First-principles data

1. monolayer α-In2Se3 (octahedral In down) on Mo(100): r2SCAN+rVV10 with HSE06 band edges (remark: the sheet didn't stay whole; this method failed a lab check: a barrier's change between two contacts, against spectra) φ_Bn 0.0797 eV, φ_Bp 1.46 eV
2. BCoFe in I4₁/amd: r2SCAN ΔE_f -0.15 eV/atom